With harmonic transition-state theory on rev-vdW-DF2, we obtain for the reaction Pt(Cp)* + O* → Pt(cyclo[CCHCHCHCH])* + OH* on Pt(111) (remark: this method missed its lab check on barriers; an adsorbate's ring lies on the surface, and has nearly left its metal) a log10 of the backward rate constant in site⁻¹ s⁻¹ at 300 °C and unit coverages of 5.6.
With DLPNO-CCSD(T)/CBS//B3LYP-D4 plus ωB97M-V/SMD solvation, we obtain for the aqueous cleavage of the Si-Sb bond of Si(OH)3-SbH2 (a cluster model of antimony-doped silicon) by F⁻ (3 additional explicit H₂O, etchant at 1 mol L⁻¹, associative reaction path) (remark: this method missed its lab check) an activation free energy at 25 °C (largest rise from the reactants or any earlier minimum) of 43.3 kJ/mol and a log10 of the per-bond transition state theory rate in s⁻¹ at 25 °C in 1 M etchant of 5.2.